DFT results

Cr2RuPt (Pmmm) by OFR2 → DOS within ~0.4 eV of EF 1.096 states/eV per atom
TaPt3Se8 (C2/m, #12), under 2 GPa pressure by mBEEF → DOS within ~0.4 eV of EF 0.281 states/eV per atom
Zr4S5Se2Te (P3m1, #156), under 6 GPa pressure by rMGGAC (remark: doubtful: the average over energy may be far from the value at the Fermi level itself, and can even change the other way) → DOS within ~0.4 eV of EF 0.341 states/eV per atom
WSi2 (Pnma), +0.8% biaxial strain in the (001) plane by rev-vdW-DF2 → DOS within ~0.4 eV of EF 0.104 states/eV per atom
Sn4Cd2STe5 (P3m1, #156), in the Sn4Ge2STe5 lattice by DFT-PBEsol → DOS within ~0.4 eV of EF 0.232 states/eV per atom
In3S4 (Fd-3m, #227), +1% uniaxial deformation along [001] by r²SCAN-L → DOS within ~0.4 eV of EF 0.346 states/eV per atom
Li3MgPt4Zn4 (Cm, #8) by DFT-r2SCAN → DOS within ~0.4 eV of EF 0.231 states/eV per atom, Hill-averaged shear modulus GH 44.42 GPa, VRH Young's modulus 118.2 GPa, Poisson's ratio (Hill) 0.331, aggregate compressional wave velocity VP 4.031 km/s, transverse elastic wave velocity in the polycrystal 2.028 km/s
Ru3Rh2Co7 (P3m1) by BEEF-vdW → DOS within ~0.4 eV of EF 1.182 states/eV per atom, spin polarization P close to the Fermi level -19.25 %, largest atomic spin magnetic moment 1.785 μ_B
MgZnLa2In2 (Cmme, #67) by SCAN+rVV10 → DOS within ~0.4 eV of EF 0.874 states/eV per atom
Mo2IrNiSi2 (F-43m, #216) by optPBE-vdW → DOS within ~0.4 eV of EF 0.971 states/eV per atom
HfZr7C4As (R3m, #160) by DFT-HSE06 → DOS within ~0.4 eV of EF 0.279 states/eV per atom
PtCu6Al7 (P2/m, #10) by vdW-DF → DOS within ~0.4 eV of EF 0.275 states/eV per atom